Computed values

* oxygen-vacancy–fluorine complex near the amorphous SiO2/amorphous InGaZnO4 interface (model no. 2), 0.5 Å deep in a-SiO2, measured from interface 2: HSE06 (remark: one site in one model; includes a wider rearrangement of the stack; not checked against measurements) passivation energy with respect to molecular F2 for E_F at midgap of amorphous InGaZnO4 (exothermic < 0) -4.16 eV, reaction energy of passivation by HF with release of 1/2 H2, Fermi level at midgap of amorphous InGaZnO4 (negative = exothermic) -1.26 eV